DFT results

Formula  Space group  Functional  Formation energy per atom [eV per atom]  lab value
monoclinic Ga5PAs2Sb2  Cm  DFT-PBE  -0.25  -
orthorhombic Pb2LaTaO6  Pmm2  DFT-PBEsol  -2.26  -
K3Ca2Cl7  I4/mmm  revPBE+D3(BJ)  -2.37  -
hexagonal BN (boron nitride)  P-6m2  vdW-DF-C09  -1.55  BN (hexagonal, P63/mmc): formation enthalpy -254.4 kJ/mol (298 K)